First-principles data

Co in P63/mmc, free-standing 1.19 nm thick (0001) film, 6 atomic layers, with 9.6 N atoms/nm² adsorbed in an ordered layer on the top face, 300 K, current along [1-100]
functional: RPBE on rescaled PBEsol geometries
remark: not checked against measurements; for the clean film: a lower magnetic state may have been missed
ballistic conductance relative to the clean film along the same crystal direction: 0.866

Al3Sc in Pm-3m, free-standing 0.71 nm thick (111) film, 3 atomic layers, with 3.5 H atoms/nm² adsorbed in an ordered layer on the top face, 300 K, current along [10-1]
functional: PBEsol on rescaled r²SCAN geometries
remark: not checked against measurements; for the clean film: very sensitive to the Fermi level
ballistic conductance relative to the clean film along the same crystal direction: 1.25

NbAs in I41md, free-standing 0.68 nm thick (112) film, 6 atomic layers, unlike faces with the top one Nb-terminated, with 3.2 O atoms/nm² adsorbed in an ordered layer on the top face, 300 K, current along [1-10]
functional: DFT (r2SCAN)
remark: not checked against measurements; magnetic here, unlike the bulk, perhaps spuriously; functionals differ widely on its moments; very sensitive to the Fermi level; for the clean film: gapped, so only thermal carriers conduct and the value is very unsure
ballistic conductance relative to the clean film along the same crystal direction: 1.29

titanium disilicide in Fddd, self-supporting film (orientation (111), thickness 0.87 nm), cell setting a shortest and c longest, 14 layers thick, Si termination top and bottom with the cut 0.28 Å above the next Si layer, ordered adsorbed H at 4.4 nm⁻² on the top side only, 300 K, current flowing along [10$\bar{1}$]
functional: RPBE on rescaled r²SCAN geometries
remark: not checked against measurements; for the clean film: partly reconstructed from the ideal cut
ballistic conductance relative to the clean film along the same crystal direction: 0.849

tantalum phosphide in I4$_1$md, self-supporting film (orientation (001), thickness 1.14 nm), 8 atomic layers thick, inequivalent surfaces, Ta-terminated top covered by an ordered hydrogen overlayer at 9 atoms nm⁻², T = 300 K, current ∥ the more conductive in-plane ⟨100⟩ axis
functional: PBEsol on rescaled r²SCAN geometries
remark: not checked against measurements; for the clean film: functionals differ widely on its moments
ballistic conductance relative to the clean film along the same crystal direction: 0.679